First-principles data

## otherwise H-covered 3C-SiC(001)-2×1, band of the bend of SiH bonded to two C and Si (the lower in wavenumber of 2 such; one mode per cell) at the reacting site after the step C2H2(g) → C2H2* (at the two atoms of one dimer (bare Si and bare Si)), A_cell = 1.5 nm²
rev-vdW-DF2 results
remark: not checked against measurements; the product may have lower forms; less sure, as it couples to atoms that were held
IR intensity per cell with the field normal to the surface: 0.2 km/mol

## AlMe2(OiPr) adsorbed on α-cristobalite SiO2(101) with 4.9 single silanols per nm², coverage 0.61 per nm², intact
r²SCAN+rVV10 results
d_min(Al_ads-O_surf): 1.97 Å
shortest O-H···O hydrogen bond length, from surface H to acceptor O: 1.63 Å
largest Al-O bond length change upon adsorption: 0.095 Å
largest C-O bond length change upon adsorption: 0.033 Å
largest Al-C bond length change upon adsorption: 0.015 Å

## alpha-Al2O3 [R-3c], Mo on Al's site
HSE06 results
remark: less sure for a partly filled d or f shell; the host's gap may be too narrow
charge-state transition level (2+/3+) referenced to the VBM: 1.42 eV
charge-state transition level (2+/3+) under the CBM: 6.69 eV
charge-state transition level (+/2+) referenced to the VBM: 2.24 eV
charge-state transition level (+/2+) under the CBM: 5.87 eV
charge-state transition level (0/+) referenced to the VBM: 3.42 eV
charge-state transition level (0/+) under the CBM: 4.69 eV

## freestanding HfO2 membrane with (010) faces and 6 cation layers, derived from the monoclinic P21/c polymorph, with 2 adsorbed NH3 per face in a 26 Å² surface unit cell
r²SCAN on r²SCAN+rVV10 geometries results
remark: not checked against measurements; sensitive to the arrangement of H
vacuum-level difference ΔE_vac between the two sides (absolute value): 0.01 eV

## δ-ZnCl2(100), reaction Zn(NMe2)* + Cl* + HNMe2(g) → Zn(NMe2)2* + HCl(g) at a top Zn atom (originally bonded to 4 Cl), 1.82 nm² cell
ωB97M-V//r²SCAN+rVV10 results
remark: not checked against measurements
reaction energy ΔE for taking up the ligand: 0.80 eV

## non-crystalline ZrO2 layer over a non-crystalline Al2O3 underlayer, interstitial H (charge -1; 2.0 Å into the amorphous Al2O3 from the interface; nearest its centre are H at 0.0 Å, Al at 1.6 Å and Al at 2.0 Å) in a stack
PBEsol on HSE06 geometries results
remark: atoms' shifts narrowly missed their lab check; one small model of the interface; includes a wider rearrangement of the stack
defect-induced ΔEB(O 1s) (initial state, one atom 3.2 Å from the defect center, lower of 2 distinct values there): -0.20 eV
initial-state O 1s BE shift due to the defect for the atom with the higher of 2 distinct values 3.2 Å from its center: -0.06 eV
initial-state Al 2p BE with the defect minus that without it, for one atom 3.2 Å from the defect center: -0.20 eV

## low-density amorphous InGaZnO4 (4.75 g/cm³), Ga atom (bonded to 4 O; 3.26 Å from the defect) at an O vacancy holding one H (charge +1; as H on metal; the missing O was bonded to 2 In and 1 Ga; nearest metals Ga at 1.9 Å, In at 2.4 Å, In at 2.9 Å, Zn at 3.3 Å and Zn at 4.0 Å)
r2SCAN results
remark: such values missed their lab check; a learned potential made the glass
NQCC C_Q for Ga-71: -19.3 MHz
asymmetry parameter of the nuclear quadrupole interaction: 0.71

## Mo((CH3)3CN)2(N(CH3)2) adsorbed on Mo(111)
RPBE//rev-vdW-DF2 results
remark: the same calculation in rev-vdW-DF2 missed its lab check
ΔE_form (ref. Mo(s), CH4(g), NH3(g), H2(g)): 8.29 eV